Simulation summary

- GeO₂ in I4/m: r2SCAN shifted to the HSE06 gap E_onset (direct absorption, α = 1/μm) 5.58 eV, calculated onset–gap separation (E_onset − E_gap) 0.61 eV, E_onset (direct absorption, α = 10/μm) 6.25 eV, direct optical absorption coefficient α at λ = 589 nm 0.00 per μm, limiting efficiency of a 0.5-micrometre-thick solar cell based on the direct absorption spectrum 0.0 %
- C₆H₆NO₈PrS in P1̄: r2SCAN+rVV10 shifted to the HSE06 gap (remark: 4f levels left out) E_onset (direct absorption, α = 1/μm) 4.13 eV, calculated onset–gap separation (E_onset − E_gap) 0.00 eV, E_onset (direct absorption, α = 10/μm) 4.13 eV, direct optical absorption coefficient α at λ = 589 nm 0.00 per μm, limiting efficiency of a 0.5-micrometre-thick solar cell based on the direct absorption spectrum 0.0 %
- TaK₃S₄ in Pnma: r2SCAN+rVV10 shifted to the HSE06 gap E_onset (direct absorption, α = 1/μm) 3.94 eV, calculated onset–gap separation (E_onset − E_gap) 0.21 eV, E_onset (direct absorption, α = 10/μm) 4.03 eV, direct optical absorption coefficient α at λ = 589 nm 0.00 per μm, limiting efficiency of a 0.5-micrometre-thick solar cell based on the direct absorption spectrum 0.1 %
- HgCuLi₂Cl₆ in P1: r2SCAN shifted to the HSE06 gap E_onset (direct absorption, α = 1/μm) 2.79 eV, calculated onset–gap separation (E_onset − E_gap) 0.05 eV, E_onset (direct absorption, α = 10/μm) 3.86 eV, direct optical absorption coefficient α at λ = 589 nm 0.00 per μm, limiting efficiency of a 0.5-micrometre-thick solar cell based on the direct absorption spectrum 5.0 %
- Rb3K3MnBr8 in R-3m: r2SCAN+U+rVV10 shifted to the HSE06 gap E_onset (direct absorption, α = 1/μm) 5.26 eV, calculated onset–gap separation (E_onset − E_gap) 0.70 eV, E_onset (direct absorption, α = 10/μm) 5.97 eV, direct optical absorption coefficient α at λ = 589 nm 0.00 per μm, limiting efficiency of a 0.5-micrometre-thick solar cell based on the direct absorption spectrum 0.0 %
- CdCuCsS₂ in Cmme: r2SCAN+rVV10 shifted to the HSE06 gap E_onset (direct absorption, α = 1/μm) 3.71 eV, calculated onset–gap separation (E_onset − E_gap) 0.48 eV, E_onset (direct absorption, α = 10/μm) 4.24 eV, direct optical absorption coefficient α at λ = 589 nm 0.00 per μm, limiting efficiency of a 0.5-micrometre-thick solar cell based on the direct absorption spectrum 0.6 %
- SrNa₂P₄O₁₂ in P4/nbm: r2SCAN shifted to the HSE06 gap E_onset (direct absorption, α = 1/μm) 7.97 eV, calculated onset–gap separation (E_onset − E_gap) 0.52 eV, E_onset (direct absorption, α = 10/μm) 9.33 eV, direct optical absorption coefficient α at λ = 589 nm 0.00 per μm, limiting efficiency of a 0.5-micrometre-thick solar cell based on the direct absorption spectrum 0.0 %
- As₂SO₆ in P2₁2₁2: r2SCAN+rVV10 shifted to the HSE06 gap E_onset (direct absorption, α = 1/μm) 6.07 eV, calculated onset–gap separation (E_onset − E_gap) 0.28 eV, E_onset (direct absorption, α = 10/μm) 6.12 eV, direct optical absorption coefficient α at λ = 589 nm 0.00 per μm, limiting efficiency of a 0.5-micrometre-thick solar cell based on the direct absorption spectrum 0.0 %
- C14H28CoNa2O20 in P-1: r2SCAN+U+rVV10 shifted to the HSE06 gap E_onset (direct absorption, α = 1/μm) 3.73 eV, calculated onset–gap separation (E_onset − E_gap) 0.06 eV, E_onset (direct absorption, α = 10/μm) 3.74 eV, direct optical absorption coefficient α at λ = 589 nm 0.00 per μm, limiting efficiency of a 0.5-micrometre-thick solar cell based on the direct absorption spectrum 0.5 %
- C₂₂H₁₆F₆O₂S₂ in P1̄: r2SCAN+rVV10 shifted to the HSE06 gap E_onset (direct absorption, α = 1/μm) 3.10 eV, calculated onset–gap separation (E_onset − E_gap) 0.01 eV, E_onset (direct absorption, α = 10/μm) 3.15 eV, direct optical absorption coefficient α at λ = 589 nm 0.00 per μm, limiting efficiency of a 0.5-micrometre-thick solar cell based on the direct absorption spectrum 2.6 %
- C₁₃H₁₄BrNO₄ in C2: r2SCAN+rVV10 shifted to the HSE06 gap E_onset (direct absorption, α = 1/μm) 3.85 eV, calculated onset–gap separation (E_onset − E_gap) 0.07 eV, E_onset (direct absorption, α = 10/μm) 5.41 eV, direct optical absorption coefficient α at λ = 589 nm 0.00 per μm, limiting efficiency of a 0.5-micrometre-thick solar cell based on the direct absorption spectrum 0.2 %
- Mn₂Si₄O₁₁ in P1̄: r2SCAN+U shifted to the HSE06 gap E_onset (direct absorption, α = 1/μm) 3.96 eV, calculated onset–gap separation (E_onset − E_gap) 0.14 eV, E_onset (direct absorption, α = 10/μm) 4.16 eV, direct optical absorption coefficient α at λ = 589 nm 0.00 per μm, limiting efficiency of a 0.5-micrometre-thick solar cell based on the direct absorption spectrum 0.0 %
- RbCaAsO4 in Cmcm: r2SCAN shifted to the HSE06 gap E_onset (direct absorption, α = 1/μm) 6.15 eV, calculated onset–gap separation (E_onset − E_gap) 0.59 eV, E_onset (direct absorption, α = 10/μm) 6.78 eV, direct optical absorption coefficient α at λ = 589 nm 0.00 per μm, limiting efficiency of a 0.5-micrometre-thick solar cell based on the direct absorption spectrum 0.0 %
- Ti₂SrO₅ in Cmcm: r2SCAN shifted to the HSE06 gap E_onset (direct absorption, α = 1/μm) 4.00 eV, calculated onset–gap separation (E_onset − E_gap) 0.08 eV, E_onset (direct absorption, α = 10/μm) 4.55 eV, direct optical absorption coefficient α at λ = 589 nm 0.00 per μm, limiting efficiency of a 0.5-micrometre-thick solar cell based on the direct absorption spectrum 0.0 %
- C6H8CoO4 in P2/c: r2SCAN+rVV10 shifted to the HSE06 gap E_onset (direct absorption, α = 1/μm) 5.22 eV, calculated onset–gap separation (E_onset − E_gap) 0.03 eV, E_onset (direct absorption, α = 10/μm) 5.68 eV, direct optical absorption coefficient α at λ = 589 nm 0.00 per μm, limiting efficiency of a 0.5-micrometre-thick solar cell based on the direct absorption spectrum 0.0 %
- InZnNaCl₆ in P3̄1c: r2SCAN+rVV10 shifted to the HSE06 gap E_onset (direct absorption, α = 1/μm) 5.21 eV, calculated onset–gap separation (E_onset − E_gap) 0.12 eV, E_onset (direct absorption, α = 10/μm) 5.55 eV, direct optical absorption coefficient α at λ = 589 nm 0.00 per μm, limiting efficiency of a 0.5-micrometre-thick solar cell based on the direct absorption spectrum 0.0 %
- Zr₂ON₂ in P1: r2SCAN shifted to the HSE06 gap E_onset (direct absorption, α = 1/μm) 3.34 eV, calculated onset–gap separation (E_onset − E_gap) 0.53 eV, E_onset (direct absorption, α = 10/μm) 3.90 eV, direct optical absorption coefficient α at λ = 589 nm 0.00 per μm, limiting efficiency of a 0.5-micrometre-thick solar cell based on the direct absorption spectrum 2.5 %
- C₁₉H₁₄IN in P1̄: r2SCAN+rVV10 shifted to the HSE06 gap E_onset (direct absorption, α = 1/μm) 3.02 eV, calculated onset–gap separation (E_onset − E_gap) 0.01 eV, E_onset (direct absorption, α = 10/μm) 3.03 eV, direct optical absorption coefficient α at λ = 589 nm 0.00 per μm, limiting efficiency of a 0.5-micrometre-thick solar cell based on the direct absorption spectrum 4.3 %
- CaMg(PO4)F in C2/c: r2SCAN shifted to the HSE06 gap E_onset (direct absorption, α = 1/μm) 8.39 eV, calculated onset–gap separation (E_onset − E_gap) 0.70 eV, E_onset (direct absorption, α = 10/μm) 8.97 eV, direct optical absorption coefficient α at λ = 589 nm 0.00 per μm, limiting efficiency of a 0.5-micrometre-thick solar cell based on the direct absorption spectrum 0.0 %
- Cs₄GeBr₆ in R3̄c: r2SCAN+rVV10 shifted to the HSE06 gap E_onset (direct absorption, α = 1/μm) 4.37 eV, calculated onset–gap separation (E_onset − E_gap) 0.03 eV, E_onset (direct absorption, α = 10/μm) 4.50 eV, direct optical absorption coefficient α at λ = 589 nm 0.00 per μm, limiting efficiency of a 0.5-micrometre-thick solar cell based on the direct absorption spectrum 0.0 %
- CoTl₃Rb₃Br₈ in R3̄m: r2SCAN+U+rVV10 shifted to the HSE06 gap E_onset (direct absorption, α = 1/μm) 3.55 eV, calculated onset–gap separation (E_onset − E_gap) 0.06 eV, E_onset (direct absorption, α = 10/μm) 5.01 eV, direct optical absorption coefficient α at λ = 589 nm 0.00 per μm, limiting efficiency of a 0.5-micrometre-thick solar cell based on the direct absorption spectrum 0.9 %
- C₁₀H₁₂O₄N₂ in P1̄: r2SCAN+rVV10 shifted to the HSE06 gap E_onset (direct absorption, α = 1/μm) 5.22 eV, calculated onset–gap separation (E_onset − E_gap) 0.01 eV, E_onset (direct absorption, α = 10/μm) 5.29 eV, direct optical absorption coefficient α at λ = 589 nm 0.00 per μm, limiting efficiency of a 0.5-micrometre-thick solar cell based on the direct absorption spectrum 0.0 %
- BaPdP₂O₈ in C2/m: r2SCAN shifted to the HSE06 gap E_onset (direct absorption, α = 1/μm) 3.09 eV, calculated onset–gap separation (E_onset − E_gap) 0.49 eV, E_onset (direct absorption, α = 10/μm) 3.68 eV, direct optical absorption coefficient α at λ = 589 nm 0.00 per μm, limiting efficiency of a 0.5-micrometre-thick solar cell based on the direct absorption spectrum 3.1 %
- C₁₀H₁₀N₂O₈ in P1̄: r2SCAN+rVV10 shifted to the HSE06 gap E_onset (direct absorption, α = 1/μm) 3.56 eV, calculated onset–gap separation (E_onset − E_gap) 0.07 eV, E_onset (direct absorption, α = 10/μm) 3.72 eV, direct optical absorption coefficient α at λ = 589 nm 0.00 per μm, limiting efficiency of a 0.5-micrometre-thick solar cell based on the direct absorption spectrum 1.0 %
- K4Br2ClF in Imma: r2SCAN+rVV10 shifted to the HSE06 gap E_onset (direct absorption, α = 1/μm) 5.64 eV, calculated onset–gap separation (E_onset − E_gap) 0.18 eV, E_onset (direct absorption, α = 10/μm) 7.16 eV, direct optical absorption coefficient α at λ = 589 nm 0.00 per μm, limiting efficiency of a 0.5-micrometre-thick solar cell based on the direct absorption spectrum 0.0 %
- RhMgCsF₆ in Imma: r2SCAN shifted to the HSE06 gap E_onset (direct absorption, α = 1/μm) 3.86 eV, calculated onset–gap separation (E_onset − E_gap) 0.20 eV, E_onset (direct absorption, α = 10/μm) 4.24 eV, direct optical absorption coefficient α at λ = 589 nm 0.00 per μm, limiting efficiency of a 0.5-micrometre-thick solar cell based on the direct absorption spectrum 0.2 %
- CsBe2UCl8 in R-3: r2SCAN+U shifted to the HSE06 gap E_onset (direct absorption, α = 1/μm) 3.50 eV, calculated onset–gap separation (E_onset − E_gap) 0.03 eV, E_onset (direct absorption, α = 10/μm) 3.75 eV, direct optical absorption coefficient α at λ = 589 nm 0.00 per μm, limiting efficiency of a 0.5-micrometre-thick solar cell based on the direct absorption spectrum 1.3 %
- HoN₃O₉ in P2₁/c: r2SCAN+rVV10 shifted to the HSE06 gap (remark: 4f levels left out) E_onset (direct absorption, α = 1/μm) 5.53 eV, calculated onset–gap separation (E_onset − E_gap) 0.17 eV, E_onset (direct absorption, α = 10/μm) 6.16 eV, direct optical absorption coefficient α at λ = 589 nm 0.00 per μm, limiting efficiency of a 0.5-micrometre-thick solar cell based on the direct absorption spectrum 0.0 %
- Na6PoO6 in R-3: r2SCAN shifted to the HSE06 gap E_onset (direct absorption, α = 1/μm) 3.14 eV, calculated onset–gap separation (E_onset − E_gap) 0.36 eV, E_onset (direct absorption, α = 10/μm) 3.54 eV, direct optical absorption coefficient α at λ = 589 nm 0.00 per μm, limiting efficiency of a 0.5-micrometre-thick solar cell based on the direct absorption spectrum 3.2 %
- Li2ScCl5 in Cmcm: r2SCAN shifted to the HSE06 gap E_onset (direct absorption, α = 1/μm) 5.21 eV, calculated onset–gap separation (E_onset − E_gap) 0.36 eV, E_onset (direct absorption, α = 10/μm) 5.46 eV, direct optical absorption coefficient α at λ = 589 nm 0.00 per μm, limiting efficiency of a 0.5-micrometre-thick solar cell based on the direct absorption spectrum 0.0 %
- InFeKH₆ in P312: r2SCAN shifted to the HSE06 gap E_onset (direct absorption, α = 1/μm) 3.23 eV, calculated onset–gap separation (E_onset − E_gap) 0.01 eV, E_onset (direct absorption, α = 10/μm) 4.81 eV, direct optical absorption coefficient α at λ = 589 nm 0.00 per μm, limiting efficiency of a 0.5-micrometre-thick solar cell based on the direct absorption spectrum 2.6 %
- BaCo₂As₂O₈ in P1̄: r2SCAN+U shifted to the HSE06 gap E_onset (direct absorption, α = 1/μm) 4.54 eV, calculated onset–gap separation (E_onset − E_gap) 0.42 eV, E_onset (direct absorption, α = 10/μm) 5.53 eV, direct optical absorption coefficient α at λ = 589 nm 0.00 per μm, limiting efficiency of a 0.5-micrometre-thick solar cell based on the direct absorption spectrum 0.0 %